Computed values

r2SCAN shifted to the HSE06 gap run on Tl3TiOF5 [P1, no. 1] finished: n at 589 nm along the indicatrix axis 34° from the crystallographic c axis = 1.89, RI at 589 nm (vibration direction 41° from b) = 1.91, refractive index for 589 nm light polarised at an angle of 18° to the a-axis = 2.02
r2SCAN+rVV10 run on C18H12N2O2Pt [P2_1/c, no. 14] finished: electric field gradient Vzz at N = -3.56 ×10²¹ V/m², EFG asymmetry (N) = 0.06, unsigned quadrupole coupling constant (QCC) of N = 1.76 MHz, max. NQR freq. (N) = 1.34 MHz, electric field gradient Vzz at O = 12.9 ×10²¹ V/m², EFG asymmetry (O) = 0.28
r2SCAN+rVV10 run on La6Sb3Se2S [C2/m, no. 12] finished: bulk modulus K = 67 GPa
r2SCAN+rVV10 run on Cd(OH)Cl [P6_3mc, no. 186] finished: elastic modulus c11 = 99.7 GPa, elastic modulus c12 = 53.1 GPa, elastic modulus c13 = 34.4 GPa, elastic modulus c33 = 52.1 GPa, elastic modulus c44 = 15.0 GPa
r2SCAN run on AgBi(SeO4)2 [I-4, no. 82] (remark: elastically unstable) finished: elastic modulus c16 = 25.7 GPa
r2SCAN shifted to the HSE06 gap run on SmGdV2O8 [I-4m2, no. 119] finished: long-wavelength index of refraction = 2.03, ε∞ = 4.13, refractive index at 589 nm = 2.08, birefringence Δn at long wavelengths = 0.163, Δn(589 nm) = 0.177, Vd = 28
r2SCAN+rVV10 run on rutile-type CaBr2 [P4_2/mnm, no. 136] finished: average Bader volume of Ca = 13.8 Å³, average Bader volume of Br = 42.6 Å³
r2SCAN+U run on La4Co3MnO12 [P-1, no. 2] finished: avg. Bader charge (La) = 2.16 e, avg. Bader charge (Co) = 1.51 e, avg. Bader charge (Mn) = 1.97 e, avg. Bader charge (O) = -1.26 e
r2SCAN run on BaRhN [P4_2/mmc, no. 131] finished: bulk modulus K = 99 GPa
r2SCAN shifted to the HSE06 gap run on InWO4Cl [C2/m, no. 12] finished: long-wavelength index of refraction = 1.79, ε∞ = 3.20, refractive index at 589 nm = 1.82, birefringence Δn at long wavelengths = 0.030, Δn(589 nm) = 0.032, Vd = 37
r2SCAN run on La4CO3 [P2/c] finished: interband contribution to ε2 at 3 eV = 2.0, interband contribution to ε2 at 5 eV = 2.8
r2SCAN run on HfNb4Ir5 [P4/mmm] finished: Hf-5d N(EF) per eV per Hf atom = 0.73, Nb-4d N(EF) per eV per Nb atom = 0.94, Ir-5d N(EF) per eV per Ir atom = 0.38
r2SCAN run on TiRhZn2 [P2_1/m, no. 11] finished: ρλ figure of merit along the worst transport axis = 18.5 ×10⁻¹⁶ Ω m²
r2SCAN+rVV10 run on LaGeBi [Cmcm, no. 63] finished: volume = 28.3 Å³ per atom
r2SCAN+U run on Ba3Cr2MoO9 [P63/mmc] finished: electric field gradient Vzz at Cr = -1.08 ×10²¹ V/m², EFG asymmetry (Cr) = 0.03, unsigned quadrupole coupling constant (QCC) of Cr = 3.90 MHz, max. NQR freq. (Cr) = 1.95 MHz, electric field gradient Vzz at Mo = 1.81 ×10²¹ V/m², EFG asymmetry (Mo) = 0.07
r2SCAN+rVV10 run on Cs2RbPbBr5 [Immm] finished: dNN(Pb–Br) = 2.86 Å, dNN(Cs–Br) = 3.52 Å, dNN(Rb–Br) = 4.02 Å
r2SCAN run on TiPd3Cu [Cmcm] finished: volume = 14.2 Å³ per atom
HSE06 run on YTiBO5 [C2/c] finished: computed smallest valence-to-conduction band separation at the same k-point = 4.38 eV, computed band gap in the presence of spin-orbit coupling = 4.36 eV
r2SCAN+U run on V2SiO4 [Fd-3m, no. 227] finished: ratio of bulk modulus to shear modulus = 1.87, longitudinal sound velocity = 8.71 km s⁻¹, transverse acoustic velocity = 4.87 km s⁻¹, average sound speed v_avg = 5.42 km s⁻¹, T_Debye = 749 K, minimum phonon thermal conductivity = 2.2 W m-1 K-1
r2SCAN run on KCaAlH6 [P312, no. 149] finished: energy above the convex hull = 70 meV per atom, cohesive energy per atom = 2.62 eV/atom, D_calc = 1.35 g cm⁻³
r2SCAN run on Y3Ga11 [Immm, no. 71] finished: absorption cross section per particle volume (C_abs/V) for a small sphere immersed in water, 400 to 700 nm = 10 μm²/μm³, absorption cross section per particle volume (C_abs/V) for a small sphere immersed in water, 700 to 1350 nm = 2.9 μm²/μm³
r2SCAN run on Mg2PdAu5 [Pbam] finished: ρλ figure of merit along the worst transport axis = 14.5 ×10⁻¹⁶ Ω m²
r2SCAN run on Ag2Au9Ge [P4/mmm, no. 123] finished: electron occupation of the 4d subshell per silver atom = 9.9, band center ε_4d − EF of occupied Ag states = -4.54 eV, electron occupation of the 5d subshell per gold atom = 9.8, band center ε_5d − EF of occupied Au states = -4.33 eV, electron occupation of the 4s subshell per germanium atom = 1.8, band center ε_4s − EF of occupied Ge states = -7.95 eV
r2SCAN+rVV10 run on CsKEu2I6 [Amm2, no. 38] finished: volume = 47.4 Å³ per atom
r2SCAN+rVV10 run on Mg4MnTe5 [I-4, no. 82] finished: pressure derivative of the band gap = -40.1 meV/GPa, computed hydrostatic deformation potential of the gap (dE_g/dlnV) = 1.58 eV, computed volume deformation potential of the minimum direct band gap = 1.58 eV, d(log moment)/d(log volume) = 0.04, bulk modulus of elasticity = 39.5 GPa
r2SCAN run on ThPaN3 [Pnma, no. 62] finished: dNN(Pa–N) = 2.24 Å, dNN(Th–N) = 2.36 Å
r2SCAN run on Ti6WRh5 [Cmmm, no. 65] (remark: metallic, and in good metals electrons carry most of the heat) finished: ratio of bulk modulus to shear modulus = 3.51, longitudinal sound velocity = 5.56 km s⁻¹, transverse acoustic velocity = 2.53 km s⁻¹, average sound speed v_avg = 2.85 km s⁻¹, T_Debye = 345 K, minimum phonon thermal conductivity = 0.98 W m-1 K-1
r2SCAN with spin–orbit coupling run on HfNb2Fe9 [R-3m, no. 166] finished: magnetocrystalline anisotropy coefficient = 0.61 MJ/m³, magnetocrystalline anisotropy energy = 0.068 meV per magnetic atom, μ₀H_K = 1.1 T, magnetic hardness parameter √(K/(μ₀M_s²)) = 0.66, BH_max limit = 352 kJ/m³, magnetization due to electron spin = 1.33 T
r2SCAN run on HoCr2Al20 [Fd-3m, no. 227] finished: E_f = -0.14 eV/atom
HSE06 run on Rb2KPuO5 [Immm] finished: computed smallest valence-to-conduction band separation at the same k-point = 3.22 eV
HSE06 run on Sm3Cu2CmO8 [P4mm, no. 99] (remark: 4f levels left out) finished: computed band gap Eg = 1.78 eV
r2SCAN run on Ba3NpP2N6 [P-3m1] finished: volume = 17.5 Å³ per atom